Computed values

| crystal | case | method | remark | harmonic normal-mode frequency [cm^-1] |
|---|---|---|---|---|
| (101)-oriented alpha-cristobalite SiO2 with 4.9 Q3 Si-OH surface sites per nm² | band of the antisymmetric Si-O stretch of O bonded to two Si (one mode per cell) at the reacting site after the step O-H* + SiMe3(NMe2) → O-SiMe3* + HNMe2, 1.6 nm² per periodic cell | PBEsol | such values missed their lab check in r2SCAN+rVV10; the product may have lower forms | 1066 |